Computed values

* a shorted capacitor of polar (Pca21) Hf0.5Zr0.5O2 (001) between W(110) electrodes, 8 cation planes thick, ordered alloy, bcc W strained to fit the film, abrupt single-domain model, polarization counted from cubic fluorite, with 1/2 N added for each outermost cation at its top interface, at the bottom electrode: r2SCAN+rVV10 (remark: this method missed its lab check; includes any change in the interface's bonding) ΔΦ$_B$ for electrons (P away from electrode − P toward electrode) -0.50 eV, λ$_{eff}$ of the electrode/film interface -0.038 Å